DFT results

Sr2Ca2Sb2S in I4/mmm
functional: rev-vdW-DF2
formation energy: -1.4 eV atom⁻¹

HfRhPtGa in I-4m2
functional: PET-OMat-S (machine-learned potential)
stiffness matrix element C44: 62.60 GPa
ν_VRH: 0.406

MgCoNi2C in P4/mmm
functional: PET-OMat-S (machine-learned potential)
stiffness matrix element C44: 69.62 GPa
ν_VRH: 0.310
aggregate compressional wave velocity VP: 6.664 km/s
S-wave velocity of the polycrystalline material: 3.494 km/s
Debye characteristic temperature from elastic data: 524.3 K

Ca5Se4Te in I4/m
functional: DFT-HSE06
Debye characteristic temperature from elastic data: 314.7 K

In4AlN5 in I-4m2
functional: PET-OMat-S (machine-learned potential)
formation energy: -0.2 eV atom⁻¹

InGaSbP in P4/nmm
functional: HISS
computed bandgap energy: 0.0 eV

Na2YBiSe4 in P2/m
functional: r2SCAN+D3(BJ)-ATM
formation energy: -1.4 eV atom⁻¹

CoCu7 in Fm-3m
functional: DFT-PBEsol
remark: not the ground state
formation energy: 0.1 eV atom⁻¹

BaCl2 in P-62m
functional: DFT-r2SCAN
average ε∞: 3.081
static refractive index n(0) averaged over directions: 1.755
double refraction (ne − no): -0.021
experimental value: BaCl2 (monoclinic): refractive index 1.736 (at 589 nm)

PbRuTeO6 in P312, at 2.5 GPa
functional: vdW-DF2
remark: without LO-TO splitting
ω_max(Γ): 600 cm⁻¹

Ga2Al2P3Sb in R3m, +2.25% shear strain between [0001] and [1-100]
functional: DFT-HSE06
remark: without LO-TO splitting
ω_max(Γ): 453 cm⁻¹

Ca4NPTe in Cmcm
functional: DFT-r2SCAN
lowest zone-centre optic mode frequency (negative when imaginary): -31.34 cm⁻¹
average ε∞: 6.809
static refractive index n(0) averaged over directions: 2.609

Ta2WCN2 in Pm, on the lattice of Ta2NbCN2
functional: DFT-r2SCAN
intrinsic resistivity at 300 K: 17 μΩ cm

cubic SrF2 in Fm-3m, +4.5% shear strain between [001] and [110]
functional: DFT-PBEsol
lowest zone-centre optic mode frequency (negative when imaginary): 199.7 cm⁻¹
Tr(κL)/3 at 300 K: 7.427 W/(m·K)
isotopically pure lattice thermal conductivity κ_pure at 300 K, averaged over x, y and z: 7.438 W/(m·K)
experimental value: unstrained SrF2 (Fm-3m): thermal conductivity 8.5 W/(m K) (single crystal)

GeSiCSn in P-4m2
functional: DFT-PBEsol
volume per atom: 18 Å³/atom

LaYO2 in R-3m, at 4.5 GPa
functional: DFT-HSE06
computed bandgap energy: 0.0 eV